DFT results

Task: estimate the PET-OMat-S (machine-learned potential) result for V4InGeN2 (P-6m2).
Answer: bulk modulus B 160 GPa

Q: What does PBEsol give for Sn$_2$GaPtBa (Imm2, orthorhombic)?
A: The bulk modulus B is 70 GPa.

Q: What does PET-OMat-S (machine-learned potential) give for ZrSc5C3 (Cm)?
A: The bulk modulus B is 79 GPa.

Task: estimate the MACE-MPA-0 (machine-learned potential) result for GaAl$_4$CuO$_8$ (R3m, rhombohedral).
Answer: bulk modulus B 199 GPa

Task: estimate the PET-MAD-S 1.6 (machine-learned potential) result for LaTeF (P4/nmm, tetragonal).
Answer: bulk modulus B 71 GPa

Q: What does PET-MAD-S 1.6 (machine-learned potential) give for ordered In$_{0.25}$Ga$_{0.75}$P$_{0.5}$Sb$_{0.5}$ (P-4m2, tetragonal)?
A: The bulk modulus B is 59 GPa.

Q: What does PBEsol give for ordered Cd$_{0.5}$Hg$_{0.5}$S$_{0.25}$Se$_{0.75}$ (Pm, monoclinic)?
A: The bulk modulus B is 53 GPa.

Task: estimate the MACE-MPA-0 (machine-learned potential) result for In$_4$CdP$_4$Se (R3m, rhombohedral).
Answer: bulk modulus B 61 GPa

Task: estimate the rVV10 result for PN$_2$F$_5$ (P1, triclinic).
Answer: bulk modulus B 7 GPa

Task: estimate the PBEsol result for In$_2$SbS (P4/mmm, tetragonal).
Answer: bulk modulus B 62 GPa

Q: What does HSE06 give for PbAlFe$_2$Mn$_4$ (I4/mmm, tetragonal) (remark: doubtful)?
A: The bulk modulus B is 74 GPa.

Q: What does PBEsol give for MgZnGeO4 (Imma)?
A: The bulk modulus B is 164 GPa.

Q: What does PBEsol give for La4SnSe2S (I4/mmm)?
A: The bulk modulus B is 70 GPa.

Task: estimate the PBEsol result for InAgLaAl (F-43m, cubic).
Answer: bulk modulus B 68 GPa

Q: What does HSE06 give for ZnAg$_2$Au (P4/mmm, tetragonal)?
A: The bulk modulus B is 105 GPa.

Q: What does PBEsol give for Al$_5$N$_2$P$_2$As (R3m, rhombohedral)?
A: The bulk modulus B is 100 GPa.